Task: estimate the DFT-r2SCAN result for azurite Cu3(CO3)2(OH)2.
Answer: bulk modulus 50 GPa

Task: estimate the DFT-r2SCAN result for Ca3Sc2Si3O12 [Ia-3d].
Answer: 3d orbital population per Sc atom (occupied states) 1.2, occupied Sc 3d band centre relative to the VBM -2.71 eV, 3p orbital population per Si atom (occupied states) 0.9, occupied Si 3p band centre relative to the VBM -3.81 eV, 2p orbital population per O atom (occupied states) 5.2 and occupied O 2p band centre relative to the VBM -2.12 eV